{"compound": "IrSn2 on 6H-SiC(000-1)", "method": "r2SCAN with HSE06 band edges", "remark": "this method failed its lab check", "electron barrier height [eV]": 1.20, "hole barrier height [eV]": 1.71}
{"compound": "I4/mcm Ir3Si(001) on Fm-3m NaI(100)", "method": "r2SCAN+rVV10 with HSE06 band edges", "remark": "this method failed a lab check: a barrier's change between two metals on one substrate", "electron barrier height [eV]": 1.81, "hole barrier height [eV]": 2.66}
{"compound": "a-B₀.₈Si₀.₂O₁.₆ on 4H-SiC", "method": "r2SCAN with hybrid band edges", "remark": "a learned potential made the glass; this method failed a lab check: barrier for electrons", "conduction band offset (CBO, B₀.₈Si₀.₂O₁.₆ minus 4H-SiC) [eV]": 3.754}
{"compound": "nickel antimonide (101̄0) on aluminum fluoride (011̄2)", "method": "r2SCAN+rVV10 with HSE06 band edges", "remark": "this method failed a lab check: a barrier's change between two metals on one substrate", "electron barrier height [eV]": 3.21, "hole barrier height [eV]": 7.54}
{"compound": "PaAs(100) on HgCdTe₂(001) [zincblende (100)]", "method": "r2SCAN+rVV10 with HSE06 band edges", "remark": "this method failed a lab check: a barrier's change between two metals on one substrate", "electron barrier height [eV]": -0.28, "hole barrier height [eV]": 0.71}
{"compound": "Ti(0001) on YPO4(100) (zircon structure)", "method": "r2SCAN+rVV10 with HSE06 band edges", "electron barrier height [eV]": 2.94}
{"compound": "yttrium dodecaboride (110) on gallium fluoride (011̄2)", "method": "r2SCAN+rVV10 with HSE06 band edges", "remark": "this method failed a lab check: a barrier's change between two metals on one substrate", "electron barrier height [eV]": 2.21, "hole barrier height [eV]": 5.55}
{"compound": "P63/mmc WB2(0001) on P2/c InNbO4(110)", "method": "r2SCAN+rVV10 with HSE06 band edges", "remark": "this method failed a lab check: a barrier's change between two metals on one substrate", "electron barrier height [eV]": 0.99, "hole barrier height [eV]": 3.88}
{"compound": "AuGa₂/indium phosphide (110) interface", "method": "r2SCAN with HSE06 band edges", "remark": "this method failed a lab check: a barrier's change between two contacts on one III–V crystal; this method failed a lab check: a barrier's change between two nitrides or other such compounds on Si or Ge", "electron barrier height [eV]": 0.39, "hole barrier height [eV]": 0.95}
{"compound": "Pt on GaAs(001)", "method": "r2SCAN with HSE06 band edges", "remark": "this method failed a lab check: a barrier's change between two contacts on one III–V crystal; this method failed a lab check: a barrier's change between two nitrides or other such compounds on Si or Ge", "electron barrier height [eV]": 0.86, "hole barrier height [eV]": 0.37, "measured": "Pt on GaAs: Schottky barrier for electrons = 0.86 eV (298 K, vacuum-cleaved surface, photoresponse), Schottky barrier for holes = 0.48 eV (300 K, p-type)"}
{"compound": "platinum monogermanide/AlGaAs₂(110) interface", "method": "r2SCAN with HSE06 band edges", "remark": "this method failed a lab check: a barrier's change between two contacts on one III–V crystal; this method failed a lab check: a barrier's change between two nitrides or other such compounds on Si or Ge", "electron barrier height [eV]": 1.00, "hole barrier height [eV]": 0.73}
{"compound": "Pm-3m YAg(110) on P212121 BaSiO3(001)", "method": "r2SCAN+rVV10 with HSE06 band edges", "remark": "this method failed a lab check: a barrier's change between two metals on one substrate", "electron barrier height [eV]": 1.44, "hole barrier height [eV]": 5.02}